1. magnesium zinc telluride (MgZn2Te3) in Cmc2_1: r2SCAN+D4 volume 29.9 Å³/atom
2. intermetallic MgSc2Al in Fm-3m: SG4 volume 20.4 Å³/atom